First-principles data

We ran r²SCAN on Mg4Co7Sb6 [Im-3m] and found that its PDOS(EF) of cobalt 3d orbitals per eV per atom of Co is 0.41, its PDOS(EF) of antimony 5s orbitals per eV per atom of Sb is 0.012 and its PDOS(EF) of antimony 5p orbitals per eV per atom of Sb is 0.12.

When Ca3NiCu2Al6 [R-3m, #166] is calculated with r²SCAN, the CIELAB lightness L* is 82, the CIE 1976 a* coordinate is 2, the color parameter b* is 5 and the C* value in CIELAB color space is 6.